At the PBE level, Li4BO2I3 in P1 shows a magnetic moment per atom of 0.00 Bohr magnetons per atom.
At the r2SCAN level, hexagonal ScBC in #187 shows a theoretical density of 4.20 g/cm³, a cohesive energy per atom of 6.61 eV atom⁻¹ and a total DOS at the Fermi energy of 0.09 per eV per atom.
At the PBE level, trigonal Ti2VB3H3 in #164 shows a bulk modulus B0 of 204 GPa.
According to r²SCAN+rVV10, monoclinic copper palladium chloride (CuPd2Cl6) in #14 has a magnetic moment per atom of 0.00 Bohr magnetons per atom.